Computed values

Within r2SCAN+rVV10, C13H21NO2S2 (P2_1, monoclinic) is found to have a nitrogen electric field gradient (V_zz) of -10.6 ×10²¹ V/m², an electric field gradient asymmetry η at the nitrogen nucleus of 0.30, a size of the N NMR quadrupolar coupling C_Q of 5.23 MHz and a position of the highest-frequency peak in the nitrogen NQR spectrum of 4.32 MHz.